Task: estimate the WC result for a Hg substitutional on In ($\mathrm{Hg_{In}}$) in rhombohedral ordered In$_{0.5}$Al$_{0.5}$P$_{0.5}$As$_{0.5}$ (R3m) (1-in-7 replacement) (remark: doubtful: it includes the strain energy of another functional's geometry).
Answer: ΔE$_{sub}$ 1.21 eV